- a Si vacancy near the interface of SiO2 on 4H-SiC(11-20), 0.7 Å into the 4H-SiC from interface 2, at a site bonded to 3 C + 1 O: DFT-HSE06 (remark: one site in one model; the defect moves or rebonds away from this site; includes a wider rearrangement of the stack; its rebonding leaves an atom further out short of a bond; a broken-symmetry spin state; this method missed its lab check) U_eff = E(q+1) + E(q−1) − 2E(q) at q = 0 -1.26 eV, U_eff = E(q+1) + E(q−1) − 2E(q) at q = -1 0.98 eV